DFT results

## gas-phase protolysis Ni(CH2CHCH2)Cp + H2O2 → Ni(OOH)Cp + CH3CHCH2
PBE0-D3(BJ)//ωB97X-D3(BJ) results
remark: the same calculation in ωB97M-V missed its lab check on transition metals' reaction enthalpies
ΔH_rxn at 298 K: 6.0 kJ mol⁻¹

## the reaction Ru(acac)2(CO)2* → Ru(acac)(CO)2* + acac* on Al-terminated RuAl(100) precovered with 14.9 Al per nm², 1.61 nm² cell, acac: acetylacetonate
harmonic transition-state theory on r2SCAN+rVV10//rev-vdW-DF2 results
remark: the same calculation in rev-vdW-DF2 missed its lab check on clean surfaces' barriers; the program warned about an electronic state; an adsorbed state may be short-lived; the layer is metastable; DFT didn't follow the whole path; may be too fast, as any rise to the separated fragments isn't counted
log10 of the rate constant of the forward reaction in s⁻¹ at 200 °C: 9.2
log10 of the rate constant of the forward reaction in s⁻¹ at 300 °C: 9.9
log10 of the rate constant of the forward reaction in s⁻¹ at 400 °C: 10.4

## an O vacancy with added 2 H near the interface of Al2O3 on In0.5Ga0.5As(110), 0.3 Å into the amorphous Al2O3 from interface 1, the upper (110) face of In0.5Ga0.5As against Al2O3
TASK results
remark: one site in one model; one charge is only metastable; the same calculation in HSE06 missed its lab check
E(+1/0) − EV, with EV of In0.5Ga0.5As: -0.18 eV

## Mo (Im-3m), substitutional Ru-S pair (both on Mo sites), 108-site supercell
PBEsol on rescaled r2SCAN geometries results
remark: not checked against measurements; only an order of magnitude, with no vibrational entropy
log₁₀ Keq for the pairing reaction X + Y ⇌ XY at 100 °C (dilute limit, concentrations normalized per host atom): 5.4
log₁₀ Keq for the pairing reaction X + Y ⇌ XY at 400 °C (dilute limit, concentrations normalized per host atom): 3.3

## monoclinic O2Zr (P2_1/c), point defect C_O, on the O site with 3 Zr neighbours at a mean 2.09 Å, net spin 1 μB at charge +3 and 2 μB at charge +2
HISS results
remark: it has rearranged away from the named sites; one charge is never the lowest (negative U); the spin is unsure; such values missed their lab check
vertical absorption energy for exciting an electron from the defect at charge +2 to the conduction band: 4.80 eV

## Ru(acac)2(CO)2* → Ru(acac)(CO)2* + acac* (acac = acetylacetonate) on Ru(10-15) with a preadsorbed CO layer of 5.9 per nm², 1.69 nm² cell, acac: acetylacetonate
optB88-vdW//rev-vdW-DF2 results
remark: the same calculation in rev-vdW-DF2 missed its lab check on clean surfaces' barriers; the clean surface was searched harder than the layer; DFT didn't follow the whole path; it binds differently on the clean surface; the clean surface's value is doubtful
transition-state energy relative to that on the clean surface, both referenced to the gas phase: 1.64 eV

## IrCl(CO)3 adsorbed on Ir(111) with an O precoverage of 7.8 nm⁻², 1.03 nm² cell
rev-vdW-DF2 results
remark: this method missed its lab check on clean surfaces
ΔE_ads (negative for stable adsorption): -1.96 eV

## pristine bixbyite-type In2O3(111), surface O atom (bonded to In, and to Cl of the adsorbate; 0.8 Å above the adsorbate-free surface's top heavy atom) beside reacted ClF3 (split into ClF2 (on In and O) and F (on In)), coverage 0.56 per nm²
r2SCAN ΔSCF on r2SCAN+rVV10 geometries results
remark: its lab check passed, but had no case like this; other products may be lower
O 1s CLS in the initial-state approximation, relative to the substrate peak: 2.13 eV

## F-43m GaP containing 7.7×10²⁰ cm⁻³ of Zn_Ga defects (3.12% of Ga sites), periodic array of neutral dopants, at the undoped r2SCAN lattice, no spin-orbit coupling
DFT (r2SCAN) results
remark: not checked against measurements
energy shift of the top of the valence band on doping, with the cores of the host atoms lined up: 0.090 eV
VBM spectral weight: 97 %
Zn contribution to the valence band maximum: 2.2 %
doping-induced conduction band edge shift (aligned at the host cores): 0.063 eV
fraction of spectral weight preserved at the conduction band edge: 99 %
atom-projected weight of Zn at the conduction band edge EC: 0.8 %

## (110) face of GaAs with no preadsorbed species, etch step *Ga + *AsH2 + HF(g) → *Ga-F + AsH3(g) (HF turning AsH2 into AsH3; once the site has reacted with 2 HF), 1.35 nm² cell
r2SCAN+rVV10 results
remark: its k-points omit Γ, so the gap may be too wide
pre-reaction highest occupied energy level of the slab with respect to vacuum: -5.90 eV
vacuum-referenced lowest unoccupied eigenvalue of the slab prior to the step: -4.17 eV
E_HOMO of the reacted slab (E_vac = 0, any gas product removed): -6.00 eV

## aminated monoclinic HfO2(001) with 3.8 bridging NH2 and 3.8 bridging OH per nm², band of the scissor of NH2 bonded to two Hf (one mode per cell) at the reacting site before the step N-H* + SiMe3(NMe2) → N-SiMe3* + HNMe2, 1.1 nm² cell
r2SCAN+rVV10 results
remark: not checked against measurements
IIR per cell (E ⊥ surface): 24 km/mol

## the reaction Al(hfac)I* → AlI* + hfac* on Al/Cu-terminated η2-CuAl(001) (axes b < c < a), hfac: hexafluoroacetylacetonate
RPBE//rev-vdW-DF2 results
remark: the barrier may be too low, as DFT didn't follow the whole path
forward barrier Ea,fwd, referenced to the adsorbed reactant: 1.34 eV

## hexagonal BN, O_N-N_B, at the measured lattice, charge 0, spin 1/2, about Cs symmetry, nucleus: B with 1 O at 1.37 Å and 2 N at 1.43 to 1.45 Å, 2.9 Å from the atom with the most spin, mean of 2 alike
r2SCAN on HSE06 geometries results
remark: in a test radical the isotropic part was over 25% off the all-electron value
isotropic ¹¹B hyperfine coupling constant: -0.12 MHz
A_dip(¹¹B) (A∥ = A_iso + 2A_dip): 0.66 MHz

## sublimation Ti2(dmae)4(C2H4O2)2(s) → Ti2(dmae)4(C2H4O2)2(g) (C2H4O2 has SMILES [O-]CC[O-]), molecular crystal, space group P-1, 1 formula unit per primitive cell
r2SCAN+rVV10//rev-vdW-DF2 results
remark: the same calculation in rev-vdW-DF2 missed its lab check on differences between like compounds
electronic sublimation energy (no vibrational corrections): 190.7 kJ mol⁻¹
heat of sublimation at 298 K: 186.1 kJ mol⁻¹

## H-passivated Ge(001)-(2×1), reaction GeH3SiH3(g) + H* → GeH3* + SiH4(g) (exchange with a surface group; the two bonds swap partners) at a surface Sn atom next to Ge, 2.56 nm² cell
r2SCAN+rVV10 results
remark: the path's product lies well above the lowest
ΔE_ZPE of the overall reaction, from separated reactants to separated products: -0.06 eV

## Hf_Ru in a-Ru37Ta37N26, mean over sites
PBEsol on r2SCAN geometries results
remark: not checked against measurements; a learned potential made the glass; some hops end in hardly any well; only 1 site gave a value; sites were chosen for an easy hop of the host's atom
energy barrier for hopping into an adjacent Ru vacancy: 0.33 eV